DFT results

HSEsol gives the neutral germanium vacancy (10-fold site) in orthorhombic ordered Ta5Ge2.5Si0.5 (F222) (supercell of 32 atoms) a density of states within about 0.4 eV of the Fermi energy of 0.252 states/eV per atom.
LDA predicts that monoclinic Si2GeSb3Te9 (Cm) has a density of states within about 0.4 eV of the Fermi energy of 0.439 states/eV per atom.
AM05 gives monoclinic YNbSe4 (C2/c) a density of states within about 0.4 eV of the Fermi energy of 0.142 states/eV per atom.
HSE12s predicts that a neutral In vacancy in MgZr9In2 (P4/mmm) (24-atom cell) has a density of states within about 0.4 eV of the Fermi energy of 0.923 states/eV per atom.
HSE06 gives tin incorporated on the indium sublattice in tetragonal Nb3In (P4/mmm) (1 of 8 replaced) a density of states within about 0.4 eV of the Fermi energy of 0.477 states/eV per atom.
r2SCAN predicts that a neutral In vacancy in Sr3RhIn3Sn2 (P31m) (27-atom cell) (remark: doubtful: the average over energy may be far from the value at the Fermi level itself, and can even change the other way) has a density of states within about 0.4 eV of the Fermi energy of 0.502 states/eV per atom.
HSE06 gives hexagonal Nb2NiAl3 (P63/mmc) (remark: doubtful: the average over energy may be far from the value at the Fermi level itself, and can even change the other way) a density of states within about 0.4 eV of the Fermi energy of 0.315 states/eV per atom.
PBEsol gives cubic Zr6NiCl15 (Im-3m) a density of states within about 0.4 eV of the Fermi energy of 0.352 states/eV per atom.